Compound  Space group  System  Functional  Density of states within about 0.2 eV of the Fermi level [states/eV per atom]
monoclinic Nb2Se3  P2_1/m  +4.5% shear deformation between [001] and [010]  MS-PBEl  0.471